Nb4AlSb2 (I4/mcm)
functional: r2SCAN
average volume per atom: 19.6 A^3/atom

LaY2ScSe4 (P2/m)
functional: r2SCAN
average volume per atom: 24.3 A^3/atom